Q: What does mBJ give for Li2CuSb (F-43m) (+2% uniaxial strain along [111], other dimensions held)?
A: The calculated min. direct gap is 1.560 eV.

Task: estimate the PBEsol result for B6As (R-3m) (remark: without LO-TO splitting).
Answer: highest phonon wavenumber at q = 0 (without LO–TO splitting) 1016 cm^-1